First-principles data

[r2SCAN] Sc7Sn [Fm-3m, No. 225]: shortest Sc–Sc bond length = 3.24 Å, shortest Sc–Sn bond length = 3.24 Å
[r2SCAN] La2AgAu3Zn4 [P-4m2]: shortest Au–Zn bond length = 2.57 Å, shortest Ag–Zn bond length = 2.61 Å, shortest La–Au bond length = 3.29 Å
[r²SCAN+U] NiVO4 [Cm]: shortest V–O bond length = 1.71 Å, shortest Ni–O bond length = 1.87 Å
[r2SCAN] NiPd2Zn [I4/mmm, No. 139]: shortest Ni–Pd bond length = 2.61 Å, shortest Pd–Zn bond length = 2.61 Å
[r²SCAN+U+rVV10] Tl3WBr8 [Cmc2_1, No. 36]: shortest W–Br bond length = 2.52 Å, shortest Tl–Br bond length = 2.88 Å
[r2SCAN] NaSr2TeO6 [P2_1/c, No. 14]: shortest Te–O bond length = 1.91 Å, shortest Na–O bond length = 2.29 Å, shortest Sr–O bond length = 2.52 Å
[r2SCAN] AlIrO4 [Cmmm, No. 65]: shortest Al–O bond length = 1.90 Å, shortest Ir–O bond length = 1.93 Å
[r2SCAN] Mg3Al2 [P4_132, No. 213]: shortest Al–Al bond length = 2.72 Å, shortest Mg–Al bond length = 3.03 Å
[r2SCAN] Ba3Ca2Mg2Au4 [P-3m1, No. 164]: shortest Mg–Au bond length = 2.79 Å, shortest Ca–Au bond length = 2.96 Å, shortest Ba–Au bond length = 3.44 Å
[r²SCAN+rVV10] C16H13BrO [P-1, No. 2]: shortest C–H bond length = 1.08 Å, shortest C–O bond length = 1.23 Å, shortest C–C bond length = 1.34 Å, shortest C–Br bond length = 1.90 Å
[r2SCAN] MgNbOsGa [F-43m]: shortest Mg–Ga bond length = 2.72 Å, shortest Mg–Nb bond length = 2.72 Å, shortest Nb–Os bond length = 2.72 Å
[r²SCAN+rVV10] CuC4N2H4Cl2 [C2/m]: shortest C–H bond length = 1.08 Å, shortest C–N bond length = 1.34 Å, shortest Cu–N bond length = 2.01 Å, shortest Cu–Cl bond length = 2.29 Å